MnPtPd2 in P4/mmm by DFT (PBEsol) → local orbital moment on the most magnetic species 0.043 Bohr magnetons, Poisson's ratio (Voigt–Reuss–Hill average) 0.324, longitudinal acoustic velocity (polycrystalline average) 4.814 km s⁻¹, transverse sound velocity v_t of the polycrystalline aggregate 2.456 km s⁻¹, θ_D from the mean sound velocity 337.5 K
FePtCu2 in I-4m2 by DFT (PBEsol) → local orbital moment on the most magnetic species 0.074 Bohr magnetons, G_Hill 66.46 GPa, VRH Young's modulus 179.4 GPa, second-order elastic constant C11 244.0 GPa, second-order elastic constant C12 174.1 GPa, second-order elastic constant C13 174.2 GPa